Calculated properties

According to r2SCAN, Fe at an interstitial site in cubic zinc sulfide has a d_min(Fe–S), q = +3 of 2.27 angstrom, a d_min(Fe–S), q = +2 of 2.32 angstrom, a d_min(Fe–S), q = +1 of 2.33 angstrom and a d_min(Fe–S), q = 0 of 2.23 angstrom.